Calculations on cubic MgMo2O4 [No. 227] with r²SCAN+U yield a lowest optical vibration of 151 cm⁻¹.
Calculations on monoclinic NaGaVO4 [No. 13] with r²SCAN+U yield a lowest optical vibration of 15 cm⁻¹.
With r2SCAN meta-GGA, we obtain for triclinic Na3Nb4O12 [No. 1] a lowest optical vibration of 44 cm⁻¹.
Calculations on orthorhombic Ba2YInSe5 [No. 36] with r²SCAN+rVV10 yield a lowest optical vibration of 38 cm⁻¹ and a highest vibration at Γ, with the longitudinal shift of 250 cm⁻¹.
Calculations on tetragonal ZrWO4 [No. 141] with r²SCAN+U yield a lowest optical vibration of 88 cm⁻¹.